Computed values

formula & space group & method & remark & result \\
\hline
RbLi6BiO6 & R-3m & HSE06 & - & computed direct band gap 3.35 eV; computed SOC-corrected band gap 3.27 eV; computed direct band gap with SOC 3.40 eV \\
LiAl(IO$_3$)$_4$ & P$\bar{1}$, #2 & r2SCAN & - & r2SCAN E$_g$ w/o SOC 3.99 eV \\
RbLaIn$_2$Cl$_6$ & R3, #146 & r²SCAN+rVV10 & - & VBM-referenced center of mass of the occupied In 5s partial DOS -1.87 eV; indium 5p occupation number per atom 0.8; chlorine 3p occupation number per atom 5.5; VBM-referenced center of mass of the occupied Cl 3p partial DOS -2.44 eV \\
C$_6$H$_{12}$F$_6$O$_8$S$_4$Sr & C2/c, #15 & r²SCAN+rVV10 & - & E$_{hull}$ 265 meV per atom; crystal binding energy relative to isolated atoms 4.20 eV/atom; theoretical density 2.19 g/cc \\
Sb$_2$CNH$_3$F$_{14}$ & P2$_1$/m, #11 & r²SCAN + SOC & - & VB spin splitting 0.00 meV; valence-band spin-splitting coefficient α 0.00 eV Å; conduction-band spin splitting Δ$_c$ 0.00 meV; SOC-induced spin-splitting parameter α (conduction band) 0.00 eV Å \\
Sm$_3$CuGeS$_7$ & P6$_3$, #173 & HSE06 & 4f levels left out & computed direct band gap 2.90 eV \\
HgGa$_2$Po$_4$ & I$\bar{4}$, #82 & r²SCAN+rVV10 & - & average partial charge on mercury by Bader partitioning 0.01 e; average partial charge on gallium by Bader partitioning 0.48 e; average partial charge on polonium by Bader partitioning -0.24 e \\
Y$_2$Pt$_3$AlSi$_4$ & P$\bar{4}$m2, #115 & r2SCAN & - & optical absorption per unit volume of a small spherical particle in water between 400 and 700 nm 15 μm²/μm³; optical absorption per unit volume of a small spherical particle in water between 700 and 1350 nm 8.0 μm²/μm³ \\
CoIr & C2/m & r2SCAN & - & E$_{form}$ 0.01 eV/atom \\
ScHf$_2$Al$_3$ & Imma, #74 & r2SCAN & - & cell volume per atom 18.8 Å³ per atom \\
TiFeGe & P$\bar{6}$2m, #189 & r2SCAN & - & ω$_p$ 2.10 eV; root-mean-square Fermi velocity 2.13 ×10⁵ m/s; bulk resistivity × electron mean free path 25.6 ×10⁻¹⁶ Ω m²; lowest plasma frequency ω$_p$ 1.71 eV; ω$_p$,max 2.71 eV; ρλ along the most favorable axis 16.6 ×10⁻¹⁶ Ω m² \\
In4Sn3O12 & P1 & r2SCAN & - & energy separation between the two highest valence bands 0.01 eV \\
K$_{10}$O$_3$Br$_4$ & I4/mmm, #139 & r²SCAN+rVV10 & - & cell volume per atom 28.6 Å³ per atom \\
Mn$_{11}$Ta$_4$O$_{21}$ & P$\bar{3}$c1, #165 & r²SCAN+U & - & conduction-band effective mass parallel to the ab plane 0.82 m0 \\
VNi$_4$Zn$_3$ & P4/mmm, #123 & r2SCAN & - & nearest-neighbour bond length d(Ni–Zn) 2.49 Å; nearest-neighbour bond length d(V–Ni) 2.53 Å \\
Cu$_6$AuZn$_5$ & Immm, #71 & r2SCAN & - & Cu 3d partial density of states at the Fermi level per eV per Cu atom 0.075; Au 5d partial density of states at the Fermi level per eV per Au atom 0.067; Zn 3d partial density of states at the Fermi level per eV per Zn atom 0.007 \\